Calculated properties

| crystal | space group | case | method | remark | result |
|---|---|---|---|---|---|
| SiF₂N(CH₃)₂* → N(CH₃)₂* + SiF₂* step on the Si-terminated ZrSi₂(021) slab (bulk axes ordered c < a < b) | - | - | harmonic transition-state theory on RPBE//rev-vdW-DF2 | - | 200 °C forward rate constant, log10(k/s⁻¹) 3.7; 300 °C forward rate constant, log10(k/s⁻¹) 5.2; 400 °C forward rate constant, log10(k/s⁻¹) 6.3; log10 of the backward rate constant in site⁻¹ s⁻¹ at 300 °C and unit coverages 3.8 |
| Ge dangling bond (back-bonds to two Ge and one Si) near the interface of SiO₂ on strain-relaxed Si₀.₂₅Ge₀.₇₅(001) | - | 0.5 Å into the Si0.25Ge0.75 from interface 2, total charge -1, reaction: Ge-H + H in a bond of the channel → bare Ge + H2 | DFT-r2SCAN | one path at one site in one model; the bonds that change differ from those named; the products have a lower arrangement; the same calculation in HSE06 missed its lab check | energy of the final state relative to the neutral dangling bond alone, H2 in the gas and an electron at the conduction edge of Si0.25Ge0.75 0.11 eV |
| gaseous LaCp2 | - | name: bis(cyclopentadienyl)lanthanum | G0W0@ωB97X-D3(BJ)//ωB97X-D3(BJ) | not checked against measurements | electron binding energy of occupied level 13, numbered downward from the highest with degenerate levels taken together 24.1 eV; electron binding energy of occupied level 14, numbered downward from the highest with degenerate levels taken together 24.4 eV; electron binding energy of occupied level 15, numbered downward from the highest with degenerate levels taken together 24.5 eV; electron binding energy of occupied level 16, numbered downward from the highest with degenerate levels taken together 26.4 eV; electron binding energy of occupied level 17, numbered downward from the highest with degenerate levels taken together 26.9 eV |
| gaseous As(NHMe)3 | - | name: tris(methylamino)arsine | binary-encounter-Bethe (BEB) theory on G0W0 levels//ωB97X-D3(BJ) | not checked against measurements | electron energy at which the ionization cross section peaks 72 eV |
| trimethylsilylated α-cristobalite SiO₂(101) (2.4 OSiMe3/nm², 2.4 OH/nm²) | - | recoil ejection of Si(CH3)3 from the surface, whole Si(CH₃)₃ group kicked along the outward surface normal, 1 Si–O bond to the surface, group's Si atom 2.25 Å below the topmost atom, 1.63 nm² cell, 0 K | DFT-r2SCAN | - | Si–O bond length to the surface before the recoil 1.66 Å; mean r(Si-C) in the group before the kick 1.86 Å; mean r(C-H) in the group before the kick 1.09 Å; pre-recoil total Bader charge of the fragment 0.87 e; net atomic charge from Bader analysis of the Si atom about to be kicked 2.89 e; mean Bader charge on the bonded O neighbors before the kick -1.64 e |
| A-type lanthana | - | Ge substitutional on La, M_tot = 0 μ_B at q = -1, M_tot = 1 μ_B at q = -2 | DFT-r2SCAN | one charge is never the lowest (negative U); one vibration describes it poorly; the host also self-traps holes; such values missed their lab check | full width at half maximum of the emission band at 0 K for hole capture at charge -2 0.41 eV |
| bare (110)-oriented tungsten surface | - | surface W atom (bonded to 10 W, and to O and Si of the adsorbate; 0.1 Å above the adsorbate-free surface's top heavy atom) beside intact adsorbed Si(OEt)4, θ = 0.88 nm⁻² | r2SCAN ΔSCF on r2SCAN+rVV10 geometries | its lab check passed, but had no case like this; partly dissociated, with a bond stretched by over 18%; at best metastable, as a reacted form is lower | EB(W 4f7/2) (EF = 0, calibrated to one experimental line) 31.24 eV; tungsten 4f7/2 core-electron binding energy shift (ΔCEBE) from the same level in the substrate -0.15 eV; W 4f7/2 CLS in the initial-state approximation, relative to the substrate peak -0.04 eV; ΔBE_final(W 4f7/2) vs. substrate peak -0.11 eV |
| Mo(CO)₆ adsorbed at a hydroxylated wurtzite ZnO(0001) surface bearing 5.6 OH in bridging sites per nm² | - | molecular adsorption, coverage 0.92 nm⁻² | HSE06-D3//r2SCAN+rVV10 | not checked against measurements; the slab has an unscreened polarization field; a bond of the surface opens | adsorbate binding energy Eb (more negative = stronger binding) -1.62 eV |
| F2 adsorbed on chlorinated rutile TiO2(110), with 2.6 terminal Cl and 2.6 bridging Cl per nm² | - | coverage 0.87 per nm², reacted: split into 2 × F (on Ti), 1 F-F bond opened | RPBE-D3//r2SCAN+rVV10 | not checked against measurements; depends on the slab's thickness; other products may be lower | reactive adsorption energy from the gas (negative if exothermic) -4.64 eV |
| reaction Ru(C6H6)(chd)* → Ru(chd)* + C6H6* on Al/Ru-terminated RuAl(110) | - | chd: 1,3-cyclohexadiene | RPBE//rev-vdW-DF2 | the path may rise further; only an estimate, as no saddle converged; the reactant is unbound in this method, so this means little | intrinsic activation energy of the surface step, from the adsorbed reactant 1.82 eV |
| α-gallium nitride | - | Mg substitutional on Ga neighboring a Li substitutional on Ga, total magnetic moment 1 μB for q = 0 and 2 μB for q = -1, metastable configuration at q = 0 | DD-r2SCAN + one-dimensional multiphonon theory with HSE06 coupling | may be a broken-symmetry spin state; the carrier changes its orbital on the way; from an extrapolated curve; near or past the s-wave limit, so it only shows fast capture; such values missed their lab check badly, and real capture can be far faster | direct multiphonon hole capture cross-section at 300 K, charge state -1 9.8e-13 cm² |
| tetragonal titanium aluminide | P4/mmm | L1₀ structure, shear on the (001) plane in the [110] direction, all other stress components relaxed | DFT-r2SCAN | not checked against measurements; run without spin, though a magnetic state lies lower at the highest stress; in r2SCAN an instability sets in before the peak | engineering shear strain γ at the ideal shear strength 24.5 % |
| reaction Pt(CH3)3(Cp)* → Pt(CH3)3* + (Cp)* on Si-terminated PtSi(011) (axes b < a < c) precovered with 5.7 I per nm² | - | surface cell area 1.58 nm² | RPBE//rev-vdW-DF2 | the surface itself rearranges; the layer rearranges into a higher form than its reference, and a lower one may exist; the reactant is unbound in this method, so this means little | intrinsic activation energy of the surface step, from the adsorbed reactant 2.25 eV |
| the gas-phase ligand exchange WO(CH3)3F + Al(CH3)3 → WO(CH3)4 + Al(CH3)2F | - | - | ωB97X-D3(BJ) | - | ΔSr(T = 298 K, P = 1 bar) -4.7 J/(mol K); ΔZPVE from reactants to products 1.7 kJ/mol |
| 4H-SiC(0001), with one OH on each top Si atom | - | ordered monolayer of the aminosilane C8H21NSi (O-H* + R-SiMe2(NMe2) → O-SiMe2R* + HNMe2, R = butyl), molecular coverage 2.04 nm⁻², 1 per periodic cell | BEEF-vdW on rev-vdW-DF2 geometries | this kind of calculation missed its lab check; on the hexagonally stacked one of this polytype's two terraces; such changes were mostly too negative; the uncoated slab has two close forms, which differ in work function | surface-dipole contribution to the work function change on coating (vacuum-level step, no band bending) 0.05 eV |
| a-SiO₂ on a-InGaZnO₄ (model 2) | - | Zn atom (bonded to 4 O at 1.93 to 2.15 Å; 3.7 Å from the defect's centre; 1.1 Å into the amorphous InGaZnO4 from the interface) at an O vacancy with added H (charge +3; 2.4 Å into the amorphous InGaZnO4 from the interface) in a stack | r2SCAN ΔSCF on HSE06 geometries | atoms' shifts narrowly missed their lab check; one small model of the interface; includes a wider rearrangement of the stack; an unsure alignment; atoms move off their sites; the passivant doesn't stay bonded at the defect | Zn 2p chemical shift relative to the same atom in the absence of the defect 0.11 eV |